When nitrogen vacancy near the SiO₂/GaN(11̄00) interface (0.6 Å into the GaN from interface 2, at a site bonded to 3 Ga + 1 Si) is calculated with HISS (remark: one site in one model; a metastable level in HSE06; the defect moves or rebonds away from this site; the same calculation in HSE06 missed its lab check), the +1/0 CTL relative to the GaN VBM is 3.64 eV and the 0/-1 CTL relative to the GaN VBM is 3.67 eV.
We ran DFT-HSE06 on an N vacancy near the interface of pseudomorphic Al0.25Ga0.75N on GaN(0001) (0.9 Å into the GaN from interface 2, the N face, (000-1), of GaN against Al0.25Ga0.75N, at a site bonded to 1 Al + 3 Ga) (remark: one site in one model; one charge is only metastable; this method missed its lab check) and found that its 0/-1 CTL relative to the GaN VBM is 3.34 eV, its distance below the GaN CBM of the Fermi level at which charge states 0 and -1 have equal formation energy is -0.13 eV, its 0/-1 CTL relative to the Al₀.₂₅Ga₀.₇₅N VBM is 3.54 eV and its distance below the Al₀.₂₅Ga₀.₇₅N CBM of the Fermi level at which charge states 0 and -1 have equal formation energy is 0.17 eV.
When interstitial H near the interface of Al2O3 on GaN(0001) (0.6 Å into the amorphous Al2O3 from interface 1, the Ga face, (0001), of GaN against Al2O3, bonded to 1 O at charge +1, bonded to 1 Al at charge -1) is calculated with TASK (remark: one site in one model; one charge is only metastable; its depth differs with its charge; the same calculation in HSE06 missed its lab check), the +1/0 CTL relative to the GaN VBM is 4.61 eV.
When an N vacancy near the interface of Si₃N₄ on the polar faces of GaN (3.3 Å into the GaN from interface 2, the N face, (000-1), of GaN against Si3N4, at a site bonded to 4 Ga) is calculated with DFT-r2SCAN (remark: one site in one model; one charge is only metastable; the same calculation in HSE06 missed its lab check), the 0/-1 CTL relative to the GaN VBM is 2.40 eV.